Calculated properties

Task: estimate the DFT-r2SCAN result for α-CaAlF5.
Answer: net magnetic moment 0.00 μB per atom

Q: What does r2SCAN+rVV10 give for AgGaI4 (I-4)?
A: The net magnetic moment is 0.00 μB per atom.

Task: estimate the DFT-PBE result for TaWSe2S2 (P-6m2).
Answer: net magnetic moment 0.00 μB per atom

Q: What does r2SCAN+rVV10 give for Na2SnBi (P4/mmm)?
A: The net magnetic moment is 0.00 μB per atom.

Q: What does DFT-r2SCAN give for NaBiMgO4 (Imma)?
A: The net magnetic moment is 0.00 μB per atom.

Q: What does r2SCAN+rVV10 give for Ba7SrTi8O24 (R3m)?
A: The net magnetic moment is 0.00 μB per atom.

Q: What does r2SCAN+rVV10 give for Ag7CuI5Br3 (R3m)?
A: The net magnetic moment is 0.00 μB per atom.

Task: estimate the r2SCAN+rVV10 result for yellow-phase CsSnI3 (Pnma).
Answer: net magnetic moment 0.00 μB per atom

Task: estimate the DFT-r2SCAN result for Lu2Au3Hg (P4mm).
Answer: net magnetic moment 0.00 μB per atom

Task: estimate the r2SCAN+rVV10 result for BaAuInBi (Cmcm).
Answer: net magnetic moment 0.00 μB per atom

Q: What does r2SCAN+rVV10 give for Rb2AtI6Br (P1)?
A: The net magnetic moment is 0.00 μB per atom.

Q: What does DFT-r2SCAN give for LiAlF4 (Imm2)?
A: The net magnetic moment is 0.00 μB per atom.

Q: What does DFT-r2SCAN give for Ra2GaSi3H (P3m1)?
A: The net magnetic moment is 0.00 μB per atom.

Q: What does DFT-r2SCAN give for CsRbPb2Br6 (Pm)?
A: The net magnetic moment is 0.00 μB per atom.

Task: estimate the DFT-r2SCAN result for Ca2Pd2Be (Immm).
Answer: net magnetic moment 0.00 μB per atom

Task: estimate the DFT-r2SCAN result for LiMgSCl (P4/mmm).
Answer: net magnetic moment 0.00 μB per atom

Task: estimate the r2SCANh result for RbTaOCl4 (P4).
Answer: net magnetic moment 0.00 μB per atom

Q: What does DFT-r2SCAN give for B2AsP (R3m)?
A: The net magnetic moment is 0.00 μB per atom.

Q: What does DFT-r2SCAN give for Pt3Ge2 (Cmcm)?
A: The net magnetic moment is 0.00 μB per atom.

Task: estimate the DFT-PBEsol result for Pt3PbP (P4mm).
Answer: net magnetic moment 0.00 μB per atom

Q: What does DFT-HSE06 give for Li3BiZn2O6 (C2/m)?
A: The net magnetic moment is 0.00 μB per atom.

Task: estimate the DFT-PBEsol result for ScCo2Ge2 (I4/mmm).
Answer: net magnetic moment 0.00 μB per atom

Q: What does DFT (LDA) give for NaNb2S4 (P2/m)?
A: The net magnetic moment is 0.00 μB per atom.

Q: What does DFT-r2SCAN give for LiBaTeF (P4/nmm)?
A: The net magnetic moment is 0.00 μB per atom.